DFT results

Q: What does GGA-PBEsol give for Cs2RbMg3H9 (R-3m, No. 166)?
A: The vt (polycrystal) is 2.548 km s⁻¹ and the elastic Debye temperature θD is 334.8 K.

Q: What does GGA-PBEsol give for Cs2PdBr3Cl (Amm2)?
A: The vt (polycrystal) is 1.238 km s⁻¹ and the elastic Debye temperature θD is 120.3 K.

Task: estimate the GGA-PBEsol result for B4PAs2Sb (R3m, No. 160).
Answer: vt (polycrystal) 4.821 km s⁻¹ and elastic Debye temperature θD 653.6 K

Task: estimate the MACE-MPA-0+D3(BJ) (machine-learned potential) result for In5SnBi2SbTe (P1).
Answer: vt (polycrystal) 1.368 km s⁻¹ and elastic Debye temperature θD 138.6 K

Task: estimate the SevenNet-l3i5 (machine-learned potential) result for Zr4TeSe3 (I4mm, No. 107).
Answer: vt (polycrystal) 1.825 km s⁻¹ and elastic Debye temperature θD 208.3 K

Q: What does DFT-LDA give for Cd3SeSTe (C2221, No. 20)?
A: The vt (polycrystal) is 1.697 km s⁻¹ and the elastic Debye temperature θD is 186.8 K.

Task: estimate the rigid-ion Morse (force field) result for Ca4MgZnO6 (C2/m, No. 12).
Answer: vt (polycrystal) 3.880 km s⁻¹ and elastic Debye temperature θD 561.6 K

Task: estimate the PET-MAD-S 1.6 (machine-learned potential) result for Zn2Cd2STe3 (C2).
Answer: vt (polycrystal) 1.864 km s⁻¹ and elastic Debye temperature θD 202.1 K